Calculated properties

compound & symmetry & case & method & E$_f$ [eV] \\
\hline
In$_2$Ga$_2$SnO$_8$ & C2/m & Vac$_\text{O}$[0] (next to 3 Ga and 1 In), relative to the pure elements, supercell of 39 atoms & r²SCAN & 4.30 \\
ScCu$_6$O$_8$ & Fm$\bar{3}$m & Sc$_\text{i}$[0], relative to the pure elements, supercell of 30 atoms & GGA-PBEsol & -3.52 \\